Calculated properties

According to r²SCAN, PtSeO$_4$ (Cmcm) (at 7.5 GPa) has an average volume per atom of 11.2 Å³ per atom.

At the r²SCAN+rVV10 level, MoMnSe$_4$ (C2/m) shows a total magnetic moment per atom of 0.65 Bohr magnetons per atom.

At the rVV10 level, NbSn4S6Se4 (P3m1) shows an electronic density of states near the Fermi level (within about 0.4 eV) of 0.230 states/eV per atom.

At the revPBE0 level, C4H10N2O2 (Pnma) (+1.6% biaxial strain in the (100) plane) shows a calculated min. direct gap of 6.935 eV.